First-principles data

compound	space group	theory	shear modulus (Hill average) [GPa]	Young's modulus (Hill average) [GPa]	elastic constant C11 [GPa]	elastic constant C12 [GPa]	elastic constant C13 [GPa]	elastic constant C33 [GPa]
Al2GaIn3As6	P3m1, trigonal	DFT-PBEsol	31.54	80.90	109.1	41.01	34.21	120.8
ZnAu2AlBa	I-4m2, tetragonal	MACE-MPA-0 (machine-learned potential)	18.71	49.82	82.71	31.70	42.36	52.42